AgTlRbCl6 (C2)
functional: DFT-HSE06
theoretical bandgap: 1.66 eV

Am3U2O10 (C2/m)
functional: r²SCAN+U
theoretical bandgap: 0.00 eV

Zr4Mg2Sc (Cmmm)
functional: DFT-r2SCAN
theoretical bandgap: 0.00 eV

AmNaRb2Br6 (Fm-3m)
functional: DFT-HSE06
theoretical bandgap: 2.55 eV

Mn2Nb (P63/mmc)
functional: DFT-r2SCAN
theoretical bandgap: 0.00 eV

Ba4Sb4Se11 (Pnnm)
functional: DFT-HSE06
theoretical bandgap: 1.70 eV

BaFeB2O6 (P-1)
functional: DFT-HSE06
theoretical bandgap: 1.32 eV

C16H17NO2 (P-1)
functional: r²SCAN+rVV10
theoretical bandgap: 3.07 eV

C16H10Cl4O6Zn (P-1)
functional: DFT-HSE06
theoretical bandgap: 4.28 eV

CaAgScS3 (P21/m)
functional: DFT-r2SCAN
theoretical bandgap: 0.93 eV

Ni2AlO5B (Pbam)
functional: DFT-HSE06
theoretical bandgap: 4.81 eV

Nb2RuPd6 (C2/m)
functional: DFT-r2SCAN
theoretical bandgap: 0.00 eV